Computed values

A (100)-oriented surface of insoluble anhydrite (CaSO4) was studied in r2SCAN+rVV10, where its E_surf equals 0.5 J/m2. brownmillerite-type Sr2In2O5 (010) was studied in r²SCAN (remark: may be polar), where its E_surf equals 1.6 J/m2. Within r2SCAN+rVV10, the (20-21) surface of Sc3S2 in P63mc is found to have an E_surf of 1.1 J/m2. Y2Mo4O15 (010) in #14 was studied in r²SCAN, where its E_surf equals 0.6 J/m2. Within r2SCAN+rVV10, the (001) surface of K2TeSe3 in P21/c is found to have an E_surf of 0.2 J/m2. In3Se2S2 (10-1) in #12 was studied in r²SCAN, where its E_surf equals 0.2 J/m2. Within r2SCAN+rVV10, the (12-1) surface of Ca2AgSbO6 in P21/m is found to have an E_surf of 1.4 J/m2. In2(CN2)3 (10-11) in #167 was studied in r²SCAN, where its E_surf equals 0.7 J/m2. Within r²SCAN, the (21-34) surface of Cd3IrO6 in R-3 is found to have an E_surf of 1.0 J/m2. Within r²SCAN, the (103) surface of BaCaO2 in Pnma is found to have an E_surf of 0.9 J/m2. BaY6Si3B6O24F2 (10-10) in #156 was studied in r²SCAN (remark: may be polar), where its E_surf equals 1.7 J/m2. Within r²SCAN, Co3Ge5Si (112) in #12 is found to have an E_surf of 1.1 J/m2. Within r²SCAN, Lu2Pt (010) in #62 is found to have an E_surf of 1.3 J/m2. Within r²SCAN, MoRhP (100) in #62 is found to have an E_surf of 2.2 J/m2. Within r²SCAN, LuGaN2 (100) in #33 is found to have an E_surf of 1.5 J/m2. The (110) surface of Au2TlBi4 in P42/mnm was studied in r2SCAN+rVV10 (remark: perhaps lowered by a distortion), where its E_surf equals 0.5 J/m2. BiZr2O2 (11-22) in #164 was studied in r2SCAN+rVV10 (remark: perhaps lowered by a distortion), where its E_surf equals 0.7 J/m2. Within r²SCAN, Zr6O (201) in #17 is found to have an E_surf of 1.8 J/m2. VCr2C (023) in #63 (spin polarisation off) was studied in r²SCAN, where its E_surf equals 3.3 J/m2. CoIr3 (112) in #139 was studied in r²SCAN, where its E_surf equals 2.4 J/m2. Mg3GaN (310) in #221 was studied in r²SCAN, where its E_surf equals 1.1 J/m2. Within r2SCAN+rVV10, KTl2BSe3 (100) in #11 is found to have an E_surf of 0.3 J/m2. CaTiO3 (10-14) in #148 was studied in r2SCAN+rVV10, where its E_surf equals 1.2 J/m2. Within r²SCAN, the (151) surface of Nb5Sn in Cmmm is found to have an E_surf of 2.1 J/m2.